Computed values

r2SCAN gives a neutral Cu monovacancy in tetragonal Cu2Ge2WSe4S4 [No. 111] a net magnetic moment of the vacancy supercell relative to the pristine supercell of 0.00 μB.
r2SCAN gives a neutral N monovacancy in beta-Si3N4 [No. 176] a net magnetic moment of the vacancy supercell relative to the pristine supercell of 1 μB.